Q: What does r²SCAN give for CuIrRh2 (space group P4/mmm)?
A: The resistivity times mean free path along worst axis is 9.41 ×10⁻¹⁶ Ω m².